| crystal | symmetry | system | method | remark | result |
|---|---|---|---|---|---|
| gas-phase dissociative ionization e⁻ + AlMe(PH3) → AlMe + PH3⁺ + 2 e⁻ | - | - | PBE0-D3(BJ)//ωB97X-D3(BJ) | not checked against measurements | thermochemical threshold energy at 0 K 9.89 eV |
| a-In–Ga–Zn–O with cation ratio In:Ga:Zn = 5:1:6 | - | metal atom (of those within 4 Å) whose 1s level changes most at an O vacancy (charge +2) | LAK ΔSCF on r²SCAN geometries | not checked against measurements; a learned potential made the glass; some sites aren't minima in HSE06; some sites include a lasting rearrangement of the glass | scatter (1σ) of the core-level In 3d binding-energy shift (over 8 sites where that is In) 0.21 eV |
| tantalum phosphide | I41md | freestanding 1.09-nm-thick (112)-oriented thin film, thickness: 10 atomic layers, surfaces: nonequivalent, top termination: Ta, temperature: 300 K, current direction: [11-1] | PBEsol + non-self-consistent spin-orbit coupling on rescaled r²SCAN geometries | not checked against measurements; functionals differ widely on its moments | ballistic conductance per width 2.25 G₀/nm; ballistic conductance per cross-sectional area 0.162 ×10¹⁵ S/m²; ratio to the bulk's ballistic conductance per area 6.86; ratio to the bulk's conductivity (at the same constant relaxation time) 3.92 |
| reaction Mo(CH2CHCH2)Cp(CO)2* + O* → MoCp(CO)2* + CH2CH(CH2)O* on Mo(321) | - | - | rev-vdW-DF2 | this method missed its lab check; the barrier may be far too high, as the path may not begin at the reactant's lowest pose; only an estimate, as no saddle converged | activation barrier from the separately adsorbed reactants 3.24 eV |
| diamond cubic silicon | Fd-3m | (Au(Si) + C(Si)) complex, charge -1, spin 1, about C3v symmetry, nucleus: Si with 4 Si at 2.36 to 2.37 Å, 5.97 Å from the atom with the most spin, mean of 6 alike | PBEsol on HSE06 geometries | the isotropic part lacks core polarization | isotropic ²⁹Si hyperfine coupling a -15.7 MHz; axial ²⁹Si hyperfine coupling b (A∥ = a + 2b) -2.11 MHz |
| substitutional Al at the Ti site in an amorphous HfO2 stack between Ti3AlC(001) electrodes | - | in the outermost electrode layer at interface 1, site coordinated by 4 Al, 1 C and 1 O, areal density 7.2×10¹³ cm⁻² | r2SCAN meta-GGA | one site in one model | length of the Al atom's shortest bond, to O 1.87 Å; Bader charge of the Al atom 1.44 e |
| an O vacancy near the interface of SiO2 on 4H-SiC(11-20) | - | 4.7 Å into the amorphous SiO2 from interface 2, at a site bonded to 2 Si | r2SCAN meta-GGA | one site in one model; one charge is only metastable; the same calculation in HSE06 missed its lab check | transition level above valence band of 4H-SiC (+1/0) -0.31 eV |
| SiH(CH3)2 adsorbed on the Ir(111) surface | - | - | rev-vdW-DF2 | some starts fell apart, so it may be short-lived | net Bader charge on the adsorbate 0.47 e; work function change on adsorption (one adsorbate per 1.03 nm²) -0.39 eV; highest harmonic wavenumber of the adsorbate 3001 cm-1 |
| the gas-phase ion-pair formation e⁻ + AlF2(NH2) → AlF2⁺ + NH2⁻ + e⁻ | - | - | CCSD(T)//ωB97X-D3(BJ) | not checked against measurements | thermochemical threshold energy at 0 K 12.53 eV |
| Heusler LaAg2In | - | after r2SCAN structural relaxation | r2SCAN meta-GGA | the lattice has imaginary phonons at 295 K in one or more functionals | mean Fermi velocity 6.89 ×10⁵ m/s |
| amorphous In-Ga-Zn oxide (In:Ga:Zn = 3:1:1) | - | O atom (bonded to 2 In and 1 Ga; 3.84 Å from the defect) at interstitial H (charge +1; as a hydroxyl; nearest metals In at 2.5 Å, Zn at 2.6 Å, In at 2.8 Å, In at 2.8 Å and Zn at 2.8 Å) | HSE06 on r²SCAN geometries | such values missed their lab check; a learned potential made the glass; includes a lasting rearrangement of the glass | quadrupole coupling C_Q of ¹⁷O -3.51 MHz |
| an O vacancy in amorphous In-Ga-Zn oxide (In:Ga:Zn = 1:2:1) | - | 171-atom sample no. 4 | HSE06 (relaxed in HSE06) + transition-state theory with r²SCAN prefactors | a learned potential made the glass; not checked against measurements; corrected for the glass's own relaxation | log10 of the defect's diffusivity in cm²/s (charge +2, at 100 °C) -27.0; log10 of the defect's diffusivity in cm²/s (charge +2, at 200 °C) -21.7; log10 of the defect's diffusivity in cm²/s (charge +2, at 300 °C) -18.1; log10 of the defect's diffusivity in cm²/s (charge +2, at 400 °C) -15.6 |